First-principles data

According to DFT-HSE06, CsBiF4 (space group P6_3/mmc, #194) has a calculated minimum vertical gap between the valence and conduction bands of 6.26 eV and a D_calc of 5.66 g cm⁻³.
At the r²SCAN+U level, NaVF6 (space group Fm-3m, #225) shows a cell volume per atom of 16.6 Å³/atom.